Calculated properties

Mg2SiO4 (Fd-3m), Cd substituting for Mg, 1 in 16
functional: HISS
calculated width of the largest electronic gap close to EF: 7.302 eV
calculated HOMO-LUMO energy gap ΔEHL: 7.302 eV
experiment: undoped Mg2SiO4 (forsterite, Pnma): band gap = 8.7 eV (300 K, normal-incidence specular reflectance)

orthorhombic Ca4SeTe3 (Cmmm)
functional: DFT-PBEsol
Hill-averaged shear modulus GH: 27.33 GPa
Hill Young's modulus EH: 67.64 GPa
νH: 0.237

rhombohedral Ti2V2CN3 (R-3m), (11-20)-oriented surface, d_slab = 7.4 Å
functional: DFT-PBEsol
WF: 3.69 eV

NiCu2Al2 (R3m), Sn substituting for Al (next to 6 Al and 6 Cu), 1 in 14
functional: PET-MAD-S 1.6 (machine-learned potential)
substitution energy E_sub: 1.38 eV

MgHfAs2, (11-20)-oriented film, ca. 8 Å thick, in the ordered crystal's own setting
functional: TASK
VBM depth below vacuum: 4.34 eV

Ca2PdPtO6 (P312)
functional: DFT-HSE06
enthalpy of mixing ΔH_mix from the P6322 end members CaPdO3 and CaPtO3: -1.617 meV atom⁻¹

triclinic MgNiZn11 (P-1)
functional: DFT-HSE06
remark: doubtful: the k-mesh, or the interpolation on it, may be too coarse
DOS within ~0.4 eV of EF: 0.240 states/eV per atom

trigonal Rb3KNa2Bi2 (P3m1), neutral potassium antisite on the rubidium site (next to 4 Bi, 3 Na and 4 Rb), 32-atom simulation cell
functional: DFT-r2SCAN
calculated width of the largest electronic gap close to EF: 0.304 eV
calculated HOMO-LUMO energy gap ΔEHL: 0.304 eV

monoclinic ZrMo2Se4Te2 (Cm), free-standing 2D crystal, 1L nanosheet
functional: r2SCAN+D3(BJ)
energy of cleavage: 0.42 J/m^2

AgAlTe2 (I-42d), Be substituting for Ag, 1 in 10
functional: DFT-HSE06
calculated HOMO-LUMO energy gap ΔEHL: 0.000 eV

cubic LaScZn4 (F-43m), neutral scandium antisite on the lanthanum site, 24-atom supercell, elemental reference states
functional: PET-OMat-S (machine-learned potential)
formation enthalpy: -0.01 eV

RhPt, (10-11)-oriented film, approx. thickness: 9 Å, orientation: {533} (parent cubic basis), substitution: Ag for outermost Pt
functional: DFT (LDA)
DOS within ~0.2 eV of EF: 1.619 states/eV per atom

HfTi3C2 (P-3m1), neutral Ti-on-Hf antisite, 36-atom cell
functional: r2SCAN+SOC
DOS within ~0.4 eV of EF: 0.764 states/eV per atom

Cu2InFeSe4 (I-42m), (100) surface, 14.1 Å film
functional: DFT-r2SCAN
average nearest-neighbor distance: 2.406 Å
film thickness measured between the outermost atomic centers: 13.93 Å
closest atom–atom distance: 2.290 Å

trigonal MgZn2F6 (P-31m), (10-10)-oriented surface, d_slab = 13.3 Å
functional: DFT-PBEsol
electron affinity (EA): 3.42 eV

Y2RuIn3 (P63/mmc), (10-10) surface, 10.0 Å film
functional: DFT-HSE06
DOS within ~0.2 eV of EF: 0.564 states/eV per atom